First-principles data

Calculations on an Al atom (bonded to 5 O at 1.79 to 1.99 Å; 5.6 Å into the amorphous Al2O3 from the interface) in a stack of bilayer of a-Al2O3 on top of a-SiO2 with HSE06 (remark: one small model of the interface) yield an intrinsic-atomic-orbital (IAO) charge of Al (ground state) of 1.32 e.
With HSE06, we obtain for an Al atom (bonded to 5 O at 1.76 to 2.00 Å; 5.4 Å into the amorphous Al2O3 from the interface) in a stack of Al2O3/In0.5Ga0.5As(110) interface (remark: one small model of the interface; the alloy is an ordered stand-in) an intrinsic-atomic-orbital (IAO) charge of Al (ground state) of 1.35 e.
Calculations on an Al atom (bonded to 5 O at 1.74 to 1.97 Å; 2.8 Å into the amorphous Al2O3 from the interface) in a stack of Al2O3 on Ga-terminated GaSb(001) with HSE06 (remark: one small model of the interface) yield an intrinsic-atomic-orbital (IAO) charge of Al (ground state) of 1.28 e.
Calculations on an Al atom (bonded to 5 O at 1.81 to 2.12 Å; 3.0 Å into the amorphous Al2O3 from the interface) in a stack of amorphous Al2O3 on SnO(001) with HSE06 on HSE06+D3(BJ) geometries (remark: one small model of the interface) yield an intrinsic-atomic-orbital (IAO) charge of Al (ground state) of 1.33 e.
With HSE06, we obtain for an Al atom (bonded to 6 O at 1.84 to 2.02 Å; 1.2 Å into the amorphous Al2O3 from the interface) in a stack of bilayer of a-Al2O3 on top of a-In3GaZn2O8 (remark: one small model of the interface) an intrinsic-atomic-orbital (IAO) charge of Al (ground state) of 1.26 e.
With HSE06, we obtain for an Al atom (bonded to 4 O at 1.75 to 1.80 Å; 2.3 Å into the amorphous Al2O3 from the interface) in a stack of Al2O3/As-terminated GaAs(001) (remark: one small model of the interface) an intrinsic-atomic-orbital (IAO) charge of Al (ground state) of 1.35 e.
Calculations on an Al atom (bonded to 6 O at 1.81 to 2.14 Å; 1.9 Å into the amorphous Al2O3 from the interface at the Si face (0001) of 4H-SiC) in a stack of Al2O3 on 4H-SiC(0001) with HSE06 (remark: one small model of the interface) yield an intrinsic-atomic-orbital (IAO) charge of Al (ground state) of 1.27 e.
With HSE06, we obtain for an Al atom (bonded to 4 O at 1.73 to 1.80 Å; 4.6 Å into the amorphous Al2O3 from the interface at the Ga face (0001) of Al0.25Ga0.75N) in a stack of Al2O3 on Al0.25Ga0.75N(0001) (remark: one small model of the interface; the glass has partly ordered) an intrinsic-atomic-orbital (IAO) charge of Al (ground state) of 1.36 e.
With HSE06, we obtain for an Al atom (bonded to 6 O at 1.77 to 2.09 Å; 5.2 Å into the amorphous Al2O3 from the interface) in a stack of bilayer of a-Al2O3 on top of a-InGaZn4O7 (remark: one small model of the interface) an intrinsic-atomic-orbital (IAO) charge of Al (ground state) of 1.30 e.